a-InGaZnO4 (cooling rate 3 K/ps), O atom (neighbours Ga at 1.96 Å (which has 5 O), Zn at 2.04 Å (4 O), Zn at 2.10 Å (5 O), In at 2.17 Å (6 O); 2.57 Å from the defect) at interstitial H (charge 0; as H on metal; nearest metals Zn at 1.7 Å, Zn at 1.8 Å, Ga at 2.9 Å, Zn at 3.4 Å and Zn at 3.5 Å) by HSE06 on r2SCAN geometries (remark: a learned potential made the glass; this form is never the stable one in HSE06) → atomic s spin population ρs in the PAW sphere 0.002 electrons, np↑ − np↓ within the atomic PAW sphere 0.049 electrons
α-cristobalite SiO2(101) with 2.4 OSiMe3 and 2.4 OH per nm², surface Si atom (bonded to O and 2 C, and to O of the adsorbate; 1.3 Å below the adsorbate-free surface's top heavy atom) beside reacted MeCHO (turned into C3H7O (with CH3 from the slab, on Si)), coverage 0.61 per nm² by r2SCAN+rVV10 (remark: one of several forms of this termination; other products may be lower) → interatomic distance between bonded Si and O atoms 1.63 angstrom, minimum bond distance r_min(Si–C) 1.85 angstrom, longest Si–C bond length 1.86 angstrom, surface–adsorbate Si–O bond length 1.66 angstrom